crystal & system & theory & remark & core-level O 1s binding energy (from the vacuum level of the adsorbate-free surface, calibrated to one measured line) [eV] & core-level O 1s binding-energy shift (relative to the substrate's own line) [eV] \\
\hline
dehydrated a-SiO$_2$ surface carrying free OH groups (1.4 per nm²) alongside strained, exposed Si atoms & surface O atom (bonded to Si, and to C of the adsorbate; 1.8 Å below the adsorbate-free surface's top heavy atom) beside reacted CF2 (inserted into a surface Si-O bond), coverage 0.69 per nm² & PBEsol ΔSCF on r2SCAN+rVV10 geometries & its lab check passed, but had no case like this; one small patch, and a learned potential made the glass; the surface is metastable, as it has a lower form; other products may be lower & 538.81 & 0.63 \\
amorphous HfO$_2$ bearing 6.7 OH groups per square nanometer & surface O atom (bonded to 3 Hf; 3.9 Å below the adsorbate-free surface's top heavy atom) beside intact adsorbed TaCl5, coverage 0.84 per nm² & PBEsol ΔSCF on r2SCAN+rVV10 geometries & its lab check passed, but had no case like this; one small patch, and a learned potential made the glass; a bond of the surface opens & 534.35 & -0.17 \\
amorphous Al$_2$O$_3$ bearing 7.2 OH groups per square nanometer & surface O atom (bonded to H and Al, and to Hf of the adsorbate; 0.1 Å below the adsorbate-free surface's top heavy atom) beside the adsorbed product of the step O-H* + HfCl4 → O-HfCl3* + HCl, coverage 0.90 per nm² & HSE06 ΔSCF on r2SCAN+rVV10 geometries & its lab check passed, but had no case like this; one small patch, and a learned potential made the glass; the surface is metastable, as it has a lower form; the product may have lower forms & 538.05 & 2.06 \\